DFT results

- low-density a-InGaZnO4 (ρ = 5.24 g/cm³), In atom (bonded to 4 O at 2.03 to 2.08 Å), melt-quench model no. 8, without defects: DFT (r2SCAN) (remark: such values missed their lab check, which had only other elements; a learned potential made the glass) QCC C_Q for In-115 260 MHz, quadrupole asymmetry parameter η 0.73
- a-InGaZnO (In:Ga:Zn = 4:2:3), In atom (neighbours O at 2.03, 2.16, 2.28, 2.34 and 2.38 Å; H at 1.87 Å; nearest metal In at 3.17 Å; 1.87 Å from the defect) at interstitial H (charge -1; as H on metal; nearest metals In at 1.9 Å, In at 1.9 Å, Ga at 2.8 Å, Ga at 2.9 Å and In at 3.2 Å): HSE06 on r2SCAN geometries (remark: such values missed their lab check, which had only other elements; a learned potential made the glass; usually not the lowest form at this charge; the sign means little, as η is near 1) QCC C_Q for In-115 -207 MHz, quadrupole asymmetry parameter η 0.88
- a-InGaZnO (In:Ga:Zn = 1:1:4), In atom (bonded to 5 O; 3.40 Å from the defect) at interstitial H (charge -1; as H on metal; nearest metals Ga at 1.6 Å, In at 2.2 Å, Zn at 2.5 Å, In at 3.4 Å and Ga at 3.5 Å): LAK on r2SCAN geometries (remark: such values missed their lab check, which had only other elements; a learned potential made the glass; usually not the lowest form at this charge; includes a lasting rearrangement of the glass) QCC C_Q for In-115 224 MHz
- amorphous In-Ga-Zn oxide (In:Ga:Zn = 3:1:1), In atom (bonded to 6 O; 3.57 Å from the defect) at an O vacancy holding one H (charge +1; as H on metal; the missing O was bonded to 2 In and 1 Ga; nearest metals Ga at 1.6 Å, In at 2.2 Å, In at 2.6 Å, In at 3.2 Å and In at 3.6 Å): HSE06 on r2SCAN geometries (remark: such values missed their lab check, which had only other elements; a learned potential made the glass) QCC C_Q for In-115 -179 MHz
- amorphous In-Ga-Zn oxide (In:Ga:Zn = 5:1:6), In atom (neighbours O at 2.05, 2.12, 2.17, 2.17 and 2.20 Å; nearest metal Zn at 2.96 Å; 2.46 Å from the defect) at an O vacancy (charge +2; the missing O was bonded to 3 In; nearest metals In at 2.3 Å, In at 2.5 Å, In at 3.0 Å, In at 3.2 Å and In at 3.3 Å): HSE06 on r2SCAN geometries (remark: such values missed their lab check, which had only other elements; a learned potential made the glass; includes a lasting rearrangement of the glass; the sign means little, as η is near 1) QCC C_Q for In-115 324 MHz, quadrupole asymmetry parameter η 0.92
- a-InGaZnO (In:Ga:Zn = 5:1:3), In atom (bonded to 5 O; 3.15 Å from the defect) at interstitial H (charge -1; as H on metal; nearest metals Zn at 1.7 Å, In at 1.7 Å, Zn at 2.5 Å, In at 3.1 Å and In at 3.3 Å): LAK on r2SCAN geometries (remark: such values missed their lab check, which had only other elements; a learned potential made the glass; usually not the lowest form at this charge) QCC C_Q for In-115 -209 MHz
- a-InZnO (In:Zn = 5:1), In atom (bonded to 6 O; to 5 O without the defect; 3.30 Å from the defect) at an O vacancy holding one H (charge +1; as H on metal; the missing O was bonded to 3 In and 1 Zn; nearest metals In at 2.0 Å, Zn at 2.5 Å, In at 2.6 Å, In at 2.8 Å and In at 3.0 Å): HSE06 on r2SCAN geometries (remark: such values missed their lab check, which had only other elements; a learned potential made the glass; the sign means little, as η is near 1) QCC C_Q for In-115 243 MHz
- a-InGaO (In:Ga = 2:1), In atom (bonded to 6 O; 3.26 Å from the defect) at interstitial H (charge -1; as a hydroxyl; nearest metals In at 2.5 Å, Ga at 2.5 Å, In at 2.6 Å, In at 2.6 Å and In at 2.9 Å): LAK on r2SCAN geometries (remark: such values missed their lab check, which had only other elements; a learned potential made the glass; it may ionize in a larger cell; metals trap two of the electrons, and in HSE06 such forms are almost never as stable as charge +1; includes a lasting rearrangement of the glass) QCC C_Q for In-115 253 MHz
- a-InGaZnO (In:Ga:Zn = 10:1:1), In atom (bonded to 6 O; 2.63 Å from the defect) at interstitial H (charge -1; as a hydroxyl; nearest metals In at 2.6 Å, In at 2.7 Å, In at 2.7 Å, In at 2.8 Å and In at 2.9 Å): HSE06 on r2SCAN geometries (remark: such values missed their lab check, which had only other elements; a learned potential made the glass; it may ionize in a larger cell; metals trap two of the electrons, and in HSE06 such forms are almost never as stable as charge +1) QCC C_Q for In-115 82 MHz
- a-InGaZnO (In:Ga:Zn = 2:1:1), In atom (bonded to 5 O at 2.05 to 2.20 Å), melt-quench model no. 7, without defects: LAK on r2SCAN geometries (remark: such values missed their lab check, which had only other elements; a learned potential made the glass; the sign means little, as η is near 1) QCC C_Q for In-115 135 MHz
- a-InGaZnO (In:Ga:Zn = 2:2:1), In atom (neighbours O at 2.10, 2.11, 2.13, 2.14 and 2.28 Å; nearest metal Zn at 3.10 Å; 3.76 Å from the defect) at interstitial H (charge +1; as a hydroxyl; nearest metals Ga at 2.3 Å, Ga at 2.5 Å, Ga at 2.6 Å, In at 2.7 Å and In at 3.5 Å): LAK on r2SCAN geometries (remark: such values missed their lab check, which had only other elements; a learned potential made the glass; includes a lasting rearrangement of the glass; the sign means little, as η is near 1) QCC C_Q for In-115 -164 MHz, quadrupole asymmetry parameter η 0.96
- a-InGaO (In:Ga = 3:1), In atom (bonded to 6 O; to 7 O without the defect; 3.61 Å from the defect) at an O vacancy holding one H (charge -1; as H on metal; the missing O was bonded to 1 In and 2 Ga; nearest metals Ga at 1.8 Å, In at 2.0 Å, Ga at 2.7 Å, Ga at 3.0 Å and Ga at 3.5 Å): HSE06 on r2SCAN geometries (remark: such values missed their lab check, which had only other elements; a learned potential made the glass; it may ionize in a larger cell; metals trap two of the electrons, and in HSE06 such forms are almost never as stable as charge +1) QCC C_Q for In-115 -122 MHz